Calculated properties

compound; symmetry; system; theory; remark; result
L12 Ni3Fe; Pm-3m; (111) surface, 4.0 Å film; PBE; doubtful: it includes the strain energy of another functional's geometry; surface energy γ 1.99 J m⁻²
VMoS2Te2; #156; neutral hydrogen interstitial, supercell of 24 atoms; PBE+D3(BJ); -; maximum host-atom displacement 0.074 Å
Sn2S3Se; P-1; neutral S-on-Sn antisite (site 3 of 3), 24-atom cell, from the pure elements; PET-OMat-S+D3(BJ) (machine-learned potential); -; E_f 2.80 eV
AuCa3; #62; (100) surface, 3.9 Å thick; PBEsol; -; workfunction 2.73 eV